We ran r2SCAN+rVV10 on As in an interstitial position in B1 lead sulphide and found that its distance from the As atom to its nearest neighbour, S (charge +1) is 2.47 Å and its distance from the As atom to its nearest neighbour, S (charge -1) is 2.18 Å.